Calculated properties

Mo(CH2CHCH2)* → Mo(CH2CCH2)* + H* on Mo(111) was studied in harmonic transition-state theory on rev-vdW-DF2 (remark: this method missed its lab check on barriers), where its log10(k1/s⁻¹), forward step, T = 200 °C equals 5.8, its log10(k1/s⁻¹), forward step, T = 300 °C equals 7.0, its log10(k1/s⁻¹), forward step, T = 400 °C equals 7.8 and its log10 of the reverse rate constant in s⁻¹ at 300 °C, per site at unit coverages equals 5.6. cyclo[C(CH2CH3)(O)CHCHCHCH](ads) → CH3CH2C(O)CHCHCHCH(ads) on Ni(111) was studied in harmonic transition-state theory on rev-vdW-DF2 (remark: this method missed its lab check on barriers), where its log10(k1/s⁻¹), forward step, T = 200 °C equals 7.9, its log10(k1/s⁻¹), forward step, T = 300 °C equals 8.8, its log10(k1/s⁻¹), forward step, T = 400 °C equals 9.5 and its decadic logarithm of the backward rate coefficient in s⁻¹ at 300 °C equals 5.1. the reaction Ti(HF)NF* → TiNF* + HF* on N/Ti-terminated TiN(100) was studied in harmonic transition-state theory on optB88-vdW//rev-vdW-DF2 (remark: the same calculation in rev-vdW-DF2 missed its lab check on barriers; freeing the products takes more than this barrier; a reactant or product has no intact minimum), where its log10(k1/s⁻¹), forward step, T = 200 °C equals 9.4, its log10(k1/s⁻¹), forward step, T = 300 °C equals 10.0 and its log10(k1/s⁻¹), forward step, T = 400 °C equals 10.4. the reaction Ru(Me-amd)2* + H* → Ru(Me-amd)* + HMe-amd* on Al-terminated RuAl(100) (HMe-amd: N,N'-dimethylacetamidine, Me-amd: N,N'-dimethylacetamidinate) was studied in harmonic transition-state theory on rev-vdW-DF2 (remark: this method missed its lab check on barriers; only an estimate, as no saddle converged), where its log₁₀(k1/s⁻¹), forward step, per site with θ = 1 for each adsorbed reactant, T = 200 °C equals -7.3, its log₁₀(k1/s⁻¹), forward step, per site with θ = 1 for each adsorbed reactant, T = 300 °C equals -3.6, its log₁₀(k1/s⁻¹), forward step, per site with θ = 1 for each adsorbed reactant, T = 400 °C equals -1.0 and its log10 of the reverse rate constant in s⁻¹ at 300 °C, per site at unit coverages equals 3.0. Within harmonic transition-state theory on optB88-vdW//rev-vdW-DF2, the reaction BF* → B* + F* on Ru(0001) (remark: the same calculation in rev-vdW-DF2 missed its lab check on barriers) is found to have a log10(k1/s⁻¹), forward step, T = 200 °C of -8.3, a log10(k1/s⁻¹), forward step, T = 300 °C of -4.7, a log10(k1/s⁻¹), forward step, T = 400 °C of -2.1 and a log10 of the reverse rate constant in s⁻¹ at 300 °C, per site at unit coverages of 7.0. the reaction Cu(dmap)2* + H* → Cu(dmap)* + Hdmap* on Cu(111) (Hdmap: 1-dimethylamino-2-propanol, dmap: 1-dimethylamino-2-propoxide) was studied in harmonic transition-state theory on optB88-vdW//rev-vdW-DF2 (remark: the same calculation in rev-vdW-DF2 missed its lab check on barriers; the saddle is only one stage's, and another may be higher; DFT didn't follow the whole path), where its log₁₀(k1/s⁻¹), forward step, per site with θ = 1 for each adsorbed reactant, T = 200 °C equals 5.6, its log₁₀(k1/s⁻¹), forward step, per site with θ = 1 for each adsorbed reactant, T = 300 °C equals 7.0, its log₁₀(k1/s⁻¹), forward step, per site with θ = 1 for each adsorbed reactant, T = 400 °C equals 8.0 and its log10 of the reverse rate constant in s⁻¹ at 300 °C, per site at unit coverages equals 6.4. Within harmonic transition-state theory on rev-vdW-DF2, the formation of surface-bound ethylcyclopentadienyl and SiI from adsorbed cyclo[C(CH2CH3)(SiI)CHCHCHCH] on the mixed Ni–Si termination of NiSi(111) (remark: this method missed its lab check on barriers) is found to have a log10(k1/s⁻¹), forward step, T = 200 °C of 6.3, a log10(k1/s⁻¹), forward step, T = 300 °C of 7.7, a log10(k1/s⁻¹), forward step, T = 400 °C of 8.7 and a log10 of the reverse rate constant in s⁻¹ at 300 °C, per site at unit coverages of -1.6. Within harmonic transition-state theory on optB88-vdW//rev-vdW-DF2, the reaction SiH2OCH(CH2N(CH3)2)(CH3)* → dmap* + SiH2* on Si-terminated NiSi2(111) (dmap: 1-dimethylamino-2-propoxide) (remark: the same calculation in rev-vdW-DF2 missed its lab check on barriers) is found to have a log10(k1/s⁻¹), forward step, T = 200 °C of 5.3, a log10(k1/s⁻¹), forward step, T = 300 °C of 6.8, a log10(k1/s⁻¹), forward step, T = 400 °C of 7.9 and a log10 of the reverse rate constant in s⁻¹ at 300 °C, per site at unit coverages of 7.0.